## OsRbH2Br8 in No. 2
r2SCAN+rVV10 results
Os-site μ_spin magnitude (incl. SOC): 1.54 μ_B